r2SCAN+U run on Ni2Mn3O8 in No. 12 finished: modulus of rigidity = 81 GPa, modulus of elasticity in tension = 207 GPa
DFT-r2SCAN run on MgIrO4 in Cmmm finished: modulus of rigidity = 78 GPa, modulus of elasticity in tension = 202 GPa
DFT-r2SCAN run on Hf4N3 in R-3m finished: modulus of rigidity = 151 GPa, modulus of elasticity in tension = 373 GPa
DFT-r2SCAN run on Mg3Ag6Zn in P21/m finished: modulus of rigidity = 24 GPa, modulus of elasticity in tension = 65 GPa